Computed values

Calculations on Ca4Ag2Ga(0001) (space group R-3m, no. 166) (8.3 Å thick layer) with r²SCAN yield a γ_surf of 0.48 J m⁻².
Calculations on a neutral arsenic antisite on the copper site in BaCuAs (space group P6_3/mmc, no. 194) (calculated in a cell of 24 atoms) with r²SCAN yield an average DOS within approximately ±0.4 eV of the Fermi level of 0.162 states/eV per atom.
With r²SCAN, we obtain for the (11-20) surface of Fe5Pt (space group R-3m) (7.7 Å film) (remark: not the ground state) a γ_surf of 0.51 J m⁻².
Calculations on a copper substitutional on indium (site 2 of 2) in indium antimonide-IV (space group Cmcm, no. 63) (1 out of 12) with PBEsol yield an energy of substitution of 0.87 eV.
Calculations on Ba3FeNb2O9 (space group P-3m1, no. 164) with SevenNet-l3i5 (machine-learned potential) yield an arithmetic mean of the Voigt and Reuss shear moduli of 36.33 GPa, an aggregate Young's modulus Y (VRH) of 99.47 GPa, a second-order elastic constant C11 of 200.8 GPa, a second-order elastic constant C12 of 96.19 GPa, a second-order elastic constant C13 of 81.57 GPa and a second-order elastic constant C33 of 219.5 GPa.
With LDA, we obtain for Pb3CdSeTe3 (space group Pmmm) a calculated energy separation between the highest filled and lowest empty states of 0.000 eV.
Calculations on VNi8(110) (space group I4/mmm, no. 139) (10.4 Å thick layer) with MACE-MPA-0 (machine-learned potential) yield a γ_surf of 2.60 J m⁻².
With r²SCAN, we obtain for Y2Co2Ga (space group C2/c) an enthalpy of formation of -0.33 eV atom⁻¹.
With LDA, we obtain for TaMoRuRh5 (space group Amm2, no. 38) an average DOS within approximately ±0.4 eV of the Fermi level of 0.676 states/eV per atom.
Calculations on a (11-20) film of BaMgAu2 (about 14 Å thick (on the ordered crystal's own axes), with Pd for the outermost Au) with r²SCAN yield an average DOS within approximately ±0.2 eV of the Fermi level of 0.373 states/eV per atom.
With r2SCAN+rVV10, we obtain for a magnesium substitutional on titanium in barium titanate (space group Amm2, no. 38) (1 out of 8) an energy of substitution of 6.34 eV.
Calculations on Ti2AlN (space group P6_3/mmc, no. 194) with PBEsol+DMFT yield a largest paramagnetic-state d-shell local moment at long times of 0.064 Bohr magnetons, a largest instantaneous d-shell magnetic moment of 1.554 Bohr magnetons and a mass enhancement factor of 1.166.